DFT results

formula & symmetry & system & functional & remark & result \\
\hline
orthorhombic LaGaO$_3$ & Imma & ε$_{biax}$ = -2.4% in the (010) plane & DFT (PBEsol) & - & strain energy 14.51 meV/atom; average in-plane stress (tensile positive) -8.140 GPa \\
orthorhombic AlB$_5$Sb$_6$ & Amm2 & - & vdW-DF & doubtful: it relaxed to a cell whose proportions differ from the given one's by over 8% & average volume per atom 27.4 Å^3/atom \\
tetragonal KFe$_2$As$_2$ & I4/mmm & -4.5% [110] uniaxial strain, lateral dimensions fixed & DFT (PBE) & - & total magnetic moment per atom 0.36 Bohr magnetons per atom \\
cubic MoBr$_6$ & Im$\bar{3}$m & - & r2SCAN meta-GGA & - & calculated lowest direct band-gap energy E$_{dir}$ 1.019 eV \\
monoclinic CoSb$_2$ & P2$_1$/c & - & DFT (PBE) & - & DOS within ~0.4 eV of E$_F$ 0.309 states/eV per atom; structural energy difference relative to the Pnnm form -8.53 meV/atom \\
monoclinic Zn$_2$InAl$_3$O$_8$ & Cm & -1% axial strain in the [100] direction & DFT (PBE) & - & strain energy 0.856 meV/atom; uniaxial stress (+ tensile, − compressive) -2.409 GPa \\
BiRuAl2O6 & R3 & at 5 GPa & r2SCAN meta-GGA & - & total magnetic moment per atom 0.10 Bohr magnetons per atom \\
rhombohedral BaAl$_2$ZrO$_6$ & R32 & - & SevenNet-l3i5 (machine-learned potential) & - & formation energy per atom -2.83 eV/atom \\